WCo3Ni4 in I4/mmm by DFT (r2SCAN) → mean Bader basin volume (W) 13.2 Å³, mean Bader basin volume (Co) 10.8 Å³, mean Bader basin volume (Ni) 11.0 Å³
Sc3MnRh4 in P4/mmm by DFT (r2SCAN) → formation energy -0.9 eV/atom
BaIr2GaP in I4mm by DFT (r2SCAN) → mean Bader charge (Ba) 1.31 e, mean Bader charge (Ir) -0.62 e, mean Bader charge (Ga) 0.16 e, mean Bader charge (P) -0.24 e
Rb2NaCoF6 in Immm by r2SCAN+U → mean spins with what they induce (Co) 4 μB
La2Ni3IrSi4 in P-4m2 by DFT (r2SCAN) (remark: metallic, and in good metals electrons carry most of the heat) → bulk over shear modulus 1.82, longitudinal sound speed 5.54 km/s, transverse sound speed 3.12 km/s, mean sound speed 3.47 km/s, Debye temperature 407 K, minimum lattice thermal conductivity 1.0 W/(m K)
Sm3CuSiS7 in P63 by DFT (r2SCAN) → elastic constant (C11) 132 GPa, elastic constant (C12) 42.6 GPa, elastic constant (C13) 52.4 GPa, elastic constant (C33) 109 GPa, elastic constant (C44) 39.4 GPa
La2Ag4ZnAl3 in P-4m2 by DFT (r2SCAN) → interband ε2 (3 eV) 5.2, interband ε2 (5 eV) 7.9
Y3Ga7Al2 in Cmmm by DFT (r2SCAN) → nearest neighbours (Ga–Ga) 2.41 Å, nearest neighbours (Ga–Al) 2.44 Å, nearest neighbours (Y–Ga) 2.96 Å
Nd2Rh2In in P4/mbm by DFT (r2SCAN) → nearest neighbours (Rh–Rh) 2.77 Å, nearest neighbours (Nd–Rh) 2.89 Å, nearest neighbours (Rh–In) 2.95 Å
Gd2Si2O7 in C2/m by DFT (r2SCAN) → distance to the next valence band of its spin 0.09 eV
YSc2HfP4 in P2/m by DFT (r2SCAN) → permittivity at 633 nm (ε1) 8.8, permittivity at 633 nm (ε2) 9.0
Sc5Rh in C2/m by DFT (r2SCAN) → states at the Fermi level per eV per atom of its element (Sc 3d) 0.74, states at the Fermi level per eV per atom of its element (Rh 4d) 0.20
C6H6N2O4S in P21 by r2SCAN+SOC → valence spin splitting 0.00 meV, conduction spin splitting 0.00 meV
Nb2Rh5Ga in Pbam by DFT (r2SCAN) → electrons per atom (filled shells, Nb 4d) 3.9, band centre from the Fermi level (filled shells, Nb 4d) -3.81 eV, electrons per atom (filled shells, Rh 4d) 8.3, band centre from the Fermi level (filled shells, Rh 4d) -3.31 eV, electrons per atom (filled shells, Ga 4s) 1.1, band centre from the Fermi level (filled shells, Ga 4s) -7.95 eV
Ba2CaPd in Pnna by DFT (r2SCAN) → mean Bader basin volume (Ba) 43.9 Å³, mean Bader basin volume (Ca) 42.1 Å³, mean Bader basin volume (Pd) 53.0 Å³
beta-Li2SO4 in P21/c by DFT (r2SCAN) → shear modulus 18.5 GPa, Young's modulus 48.1 GPa, Poisson ratio 0.30, density 2.24 g/cm³, hydrostatic bulk modulus 39.6 GPa, universal anisotropy index 0.25; vs expt.: density 2.22 g/cm³ (298 K); Li2SO4 (fcc, Fm-3m): bulk modulus 19.7 GPa (single crystal, 920 K, from elastic constants, Brillouin scattering)